First-principles data

[r2SCAN+rVV10] GaAlSi2Se2 (No. 166): B0 = 40 GPa
[r2SCAN] Co2Ir3 intermetallic (No. 194): B0 = 301 GPa
[r2SCAN] Ni(IO3)2 (nickel diiodate) (No. 143): B0 = 39 GPa
[r2SCAN] LiInN (P-3m1): B0 = 93 GPa
[r2SCAN+rVV10] Be2InAsTe2 (No. 36): B0 = 59 GPa
[r2SCAN] CoGe (P6/mmm): B0 = 179 GPa
[r2SCAN] ordered Co3Ge0.4Si0.6 (No. 71): B0 = 209 GPa
[r2SCAN+U] Sr4TiGeV2O12 (No. 123): B0 = 185 GPa
[r2SCAN+U] potassium silver molybdenum oxide (KAgMo3O10) (No. 62): B0 = 41 GPa
[r2SCAN] příbramite (CuSbSe2) (Pnma): B0 = 43 GPa
[r2SCAN+rVV10] indium gallium aluminum arsenide (In2Ga3AlAs6) (No. 7): B0 = 70 GPa
[r2SCAN] RbZr10O4N8 (No. 11): B0 = 132 GPa